DFT results

Task: estimate the GGA-PBEsol result for HgCdTe2 (space group #115) (at 1 GPa).
Answer: dilatation ΔV/V -2.242 %

Task: estimate the GGA-PBE result for LuKS2 (space group #166) (at 0.5 GPa).
Answer: dilatation ΔV/V -1.068 %

Task: estimate the GGA-PBEsol result for paraelectric NbLiO3 (at 1.5 GPa).
Answer: dilatation ΔV/V -0.952 %

Task: estimate the GGA-PBEsol result for Ba2HfZrO6 (space group P4/mmm) (at 3 GPa).
Answer: dilatation ΔV/V -1.696 %

Q: What does GGA-PBEsol give for Ruddlesden-Popper Sr2TiO4 (space group I4/mmm) (at 15 GPa)?
A: The dilatation ΔV/V is -8.438 %.

Task: estimate the GGA-PBEsol result for In2PSb (space group #160) (at 3 GPa).
Answer: dilatation ΔV/V -4.938 %

Q: What does rev-vdW-DF2 give for WSnSeTe3 (space group #156) (at 2 GPa)?
A: The dilatation ΔV/V is -4.986 %.

Q: What does GGA-PBEsol give for NbZr2TaO8 (space group #115) (at 5 GPa)?
A: The dilatation ΔV/V is -2.332 %.

Task: estimate the GGA-PBE result for RuHfSr2O6 (space group #123) (at 10 GPa).
Answer: dilatation ΔV/V -5.193 %

Task: estimate the GGA-PBE result for Ga2FeTe4 (space group #111) (at 6 GPa).
Answer: dilatation ΔV/V -13.19 %

Task: estimate the GGA-PBE result for Sn2GeSi (space group #156) (at 3 GPa).
Answer: dilatation ΔV/V -5.162 %

Q: What does rVV10 give for Ti3WSe5Te3 (space group #156) (at 2 GPa)?
A: The dilatation ΔV/V is -4.560 %.

Q: What does GGA-PBEsol give for Ta4CN3 (space group #166) (at 7.5 GPa)?
A: The dilatation ΔV/V is -2.142 %.

Q: What does GGA-PBEsol give for TiHfO4 (space group #119) (at 10 GPa)?
A: The dilatation ΔV/V is -4.834 %.

Q: What does GGA-PBEsol give for CoCdO3 (space group #123) (at 4 GPa)?
A: The dilatation ΔV/V is -2.197 %.

Q: What does r²SCAN give for Ta3Si5 (space group #123) (at 10 GPa)?
A: The dilatation ΔV/V is -5.245 %.

Task: estimate the PBE+D3(BJ) result for Mo2PS2 (space group #166) (at 4.5 GPa).
Answer: dilatation ΔV/V -4.774 %

Task: estimate the GGA-PBEsol result for La3FeAl2O9 (space group P4/mmm) (at 4 GPa).
Answer: dilatation ΔV/V -1.833 %

Task: estimate the GGA-PBEsol result for PbSnBa2O6 (space group #123) (at 5 GPa).
Answer: dilatation ΔV/V -3.520 %

Task: estimate the GGA-PBE result for Al2CuCo (space group #123) (at 2 GPa).
Answer: dilatation ΔV/V -1.377 %

Q: What does GGA-PBEsol give for Nb2ZrN3 (space group #164) (at 6 GPa)?
A: The dilatation ΔV/V is -1.843 %.

Task: estimate the GGA-PBE result for ilmenite-type BiNaO3 (at 6 GPa).
Answer: dilatation ΔV/V -8.843 %

Q: What does GGA-PBE give for TiMg2SiO6 (space group #146) (at 3 GPa)?
A: The dilatation ΔV/V is -1.664 %.

Q: What does PBE+D3(BJ) give for trigonal Te (space group P3121) (at 3 GPa)?
A: The dilatation ΔV/V is -6.380 %.

Q: What does GGA-PBEsol give for Zn2SrSb2 (space group #164) (at 2 GPa)?
A: The dilatation ΔV/V is -3.787 %.

Q: What does GGA-PBEsol give for VTaN2 (space group #156) (at 3 GPa)?
A: The dilatation ΔV/V is -1.170 %.

Q: What does r²SCAN give for WGeSi (space group #107) (at 3 GPa)?
A: The dilatation ΔV/V is -1.378 %.

Task: estimate the PBE+D3(BJ) result for NbSnS2Se2 (space group #156) (at 8 GPa).
Answer: dilatation ΔV/V -11.07 %

Q: What does GGA-PBEsol give for WZrN2 (space group #123) (at 1.5 GPa)?
A: The dilatation ΔV/V is -0.461 %.

Q: What does GGA-PBE give for SnCsClI2 (space group #123) (at 1 GPa)?
A: The dilatation ΔV/V is -4.945 %.

Q: What does r²SCAN give for SnGeSi2O8 (space group P3) (at 8 GPa)?
A: The dilatation ΔV/V is -13.88 %.

Task: estimate the GGA-PBE result for MgMnSe2 (space group P-4m2) (at 1.5 GPa).
Answer: dilatation ΔV/V -2.998 %